Computed values

PET-MAD-S 1.6 (machine-learned potential) gives the (10-10) surface of YCuIn [P-62m] (12.9 Å film) a specific surface energy of 1.42 J m⁻².
DFT-r2SCAN gives the (001) LiInSi2O6 clinopyroxene surface (5.1 Å thick layer) a specific surface energy of 1.45 J m⁻².
DFT-r2SCAN gives the (100) surface of Al5P2As3 [C2] (4.4 Å film) a specific surface energy of 1.64 J m⁻².
DFT (LDA) predicts that the (110) facet of monoclinic zinc zirconium fluoride (Zn2ZrF8) [C2/m] (11.2 Å thick layer) (remark: doubtful: it includes the strain energy of another functional's geometry) has a specific surface energy of 0.90 J m⁻².
optPBE-vdW gives the (101) facet of tetragonal MoFe4 intermetallic [I4/m] (7.9 Å thick layer) (remark: doubtful: it includes the strain energy of another functional's geometry) a specific surface energy of 2.79 J m⁻².
HISS predicts that the (100) surface of CoCu4Al5 [C2/m] (15.0 Å film) (remark: doubtful: it includes the strain energy of another functional's geometry) has a specific surface energy of 1.70 J m⁻².
MACE-MPA-0 (machine-learned potential) predicts that the (001) surface of orthorhombic CaZrO3 [Pnma] (8.3 Å film) has a specific surface energy of 1.08 J m⁻².
DFT-PBEsol gives the (001) facet of cubic gold tin antimonide (AuSnSb) [P213] (10.0 Å thick layer) a specific surface energy of 0.51 J m⁻².
MEAM (force field) predicts that the (100) facet of monoclinic FePt intermetallic [C2/m] (17.3 Å thick layer) has a specific surface energy of 2.34 J m⁻².
HSEsol gives the (110) facet of tetragonal V5Cr4Ni intermetallic [P4/mmm] (6.1 Å thick layer) (remark: doubtful: it includes the strain energy of another functional's geometry) a specific surface energy of 3.39 J m⁻².
DFT-r2SCAN predicts that the (11-20) hexagonal Hf2CSi surface [P63/mmc] (6.5 Å thick layer) has a specific surface energy of 2.22 J m⁻².
DFT-PBEsol gives the (110) facet of cubic LiScAuAl intermetallic [F-43m] (6.8 Å thick layer) a specific surface energy of 1.44 J m⁻².
HSEsol predicts that the (11-20) surface of Co3PtNi2 [P3m1] (6.4 Å film) (remark: doubtful: it includes the strain energy of another functional's geometry) has a specific surface energy of 1.86 J m⁻².
PET-MAD-S 1.6 (machine-learned potential) gives the (110) facet of orthorhombic sodium aluminum fluoride (NaAlF4) [Cmcm] (7.1 Å thick layer) a specific surface energy of 0.60 J m⁻².
DFT-r2SCAN gives the (001) facet of monoclinic yttrium scandium telluride (YSc2Te4) [C2/m] (6.4 Å thick layer) a specific surface energy of 0.91 J m⁻².
r2SCAN+rVV10 predicts that the (11-20) hexagonal Sr2Zn2GeSn surface [P-6m2] (6.7 Å thick layer) has a specific surface energy of 1.09 J m⁻².
DFT-r2SCAN gives the (001) facet of monoclinic magnesium iron fluoride (MgFeF4) [C2/c] (3.6 Å thick layer) a specific surface energy of 0.58 J m⁻².
DFT-PBEsol gives the (11-20) facet of rhombohedral Co2NiAl intermetallic [R3m] (3.8 Å thick layer) a specific surface energy of 2.30 J m⁻².
HISS gives the (11-20) facet of trigonal radium gallium arsenide (RaGaAs) [P3m1] (13.1 Å thick layer) (remark: doubtful: it includes the strain energy of another functional's geometry) a specific surface energy of 0.38 J m⁻².
PET-OMAD-S (machine-learned potential) predicts that the (11-20) facet of rhombohedral magnesium mercury telluride (MgHg3Te4) [R3m] (6.9 Å thick layer) has a specific surface energy of 0.22 J m⁻².
HSE12 gives the (110) surface of Ti8ZnSb2 [C2/m] (7.8 Å film) (remark: doubtful: it includes the strain energy of another functional's geometry) a specific surface energy of 1.86 J m⁻².
DFT-r2SCAN gives the (100) surface of PdAg3 [Pmmn] (7.0 Å film) a specific surface energy of 1.05 J m⁻².
DFT-r2SCAN predicts that the (11-20) surface of In2Ga2N3As [R3m] (8.9 Å film) has a specific surface energy of 0.79 J m⁻².
CHGNet 0.3.0 (machine-learned potential) gives the (110) facet of cubic cesium potassium nickel fluoride (Cs2KNiF6) [Fm-3m] (6.3 Å thick layer) a specific surface energy of 0.31 J m⁻².